monoclinic ZrO2 (P21/c), Mn on Zr's site by DD-RSH-CAM (remark: a further charge may be stable; this method missed its lab check) → lowest stable charge -2 e
anatase TiO2 (No. 141), carbon-for-oxygen substitution (C_O) by r2SCAN with HSE06 band edges (remark: a further charge may be stable) → lowest stable charge -2 e
cubic Y2O3 (No. 206), palladium in an interstitial position (Pd_i) by r2SCAN with HSE06 band edges (remark: a further charge may be stable; a lower state may be missing; a charge may not be stable; the carriers may be the host's own) → lowest stable charge -3 e
cubic CaF2, oxygen-for-fluorine substitution (O_F) by r2SCAN with HSE06 band edges (remark: this method missed its lab check) → lowest stable charge -1 e
2H-WSe2 (No. 194), arsenic-for-tungsten substitution (As_W) by HSE (remark: a charge may not be stable; a further charge may be stable; this method missed its lab check) → lowest stable charge -1 e
γ-InSe (No. 160), tantalum in an interstitial position (Ta_i) by DD-RSH-CAM (remark: a lower state may be missing; a further charge may be stable; this method missed its lab check) → lowest stable charge -1 e
MgO (Fm-3m), N on O's site by r2SCAN with HSE06 band edges (remark: this method missed its lab check) → lowest stable charge -1 e
h-BN (No. 194), manganese in an interstitial position (Mn_i) by HSE (remark: a lower state may be missing; a further charge may be stable; a charge may not be stable; this method missed its lab check) → lowest stable charge -1 e
rhombohedral LiNbO3 (No. 161), ruthenium in an interstitial position (Ru_i) by HSE (remark: a lower state may be missing; a further charge may be stable; this method missed its lab check) → lowest stable charge 0.00 e
GeAsSe (No. 52), nitrogen in an interstitial position (N_i) by HSE (remark: a lower state may be missing; a further charge may be stable; this method missed its lab check) → lowest stable charge -1 e
ZnInGaO4 (No. 160), silver-for-zinc substitution (Ag_Zn) by HSE → lowest stable charge -1 e
MgAl2O4 spinel (No. 227), chromium in an interstitial position (Cr_i) by DD-RSH-CAM (remark: a lower state may be missing; this method missed its lab check) → lowest stable charge -3 e